We ran TASK on ordered Mg$_{0.75}$Zn$_{0.25}$O (space group Pmmm) (-2.4% isotropic strain within the (001) plane) and found that its computed minimum direct band gap is 5.736 eV.
We ran WC on RbLiS (space group P4/nmm) and found that its computed minimum direct band gap is 2.954 eV.